Simulation summary

Task: estimate the rVV10 result for SiSe2 (silicon(IV) selenide) [P63/mmc].
Answer: formation energy 0.1 eV/atom
Experiment gives SiSe2 (phase not stated) a formation enthalpy of -177.6 kJ/mol (single crystal, 298.15 K, fluorine combustion calorimetry).